## cubic tantalum monocarbide (Fm-3m), under uniaxial tension along [110], all other stress components relaxed
r2SCAN results
remark: past the first instability in r2SCAN
distance between the Ta-C neighbours that the load stretches most (at 10% tensile strain): 2.313 Å
distance between the Ta-C neighbours that the load stretches most (at 12.5% tensile strain): 2.336 Å
distance between the Ta-C neighbours that the load stretches most (at 15% tensile strain): 2.360 Å
distance between the Ta-C neighbours that the load stretches most (at 17.5% tensile strain): 2.385 Å
distance between the Ta-C neighbours that the load stretches most (at 20% tensile strain): 2.410 Å
distance between the Ta-C neighbours that the load stretches most (at 22.5% tensile strain): 2.435 Å